Calculated properties

r2SCAN+SOC gives the (100) facet of La2Rh2Pd intermetallic (Immm, orthorhombic) (9.1 Å film) a DOS within ~0.2 eV of EF of 0.593 states/eV per atom.

DFT-PBEsol predicts that a lanthanum-for-gadolinium substitution in C15 GdNi2 (1 in 8) has a ΔE_sub of 0.35 eV.

r2SCAN+rVV10 gives a molybdenum-for-zinc substitution in Ti2ZnN MAX phase (1 in 8) a ΔE_sub of 0.99 eV.

SevenNet-l3i5 (machine-learned potential) gives a neutral sulfur monovacancy (site 2 of 3) in 6H-ZnS (36-atom cell, Zn-rich) an energy of formation of 2.31 eV.